Computed values

When an As substitutional on S in NaLiH₂S₂ in C2, no. 5 (1 in 8) is calculated with PBEsol, the substitutional energy is 2.85 eV. When a neutral S monovacancy (site 1 of 3) in RbTlS₅ in Cm, no. 8 (28-atom cell, from the pure elements) is calculated with r²SCAN, the defect formation enthalpy ΔH_f is 0.32 eV.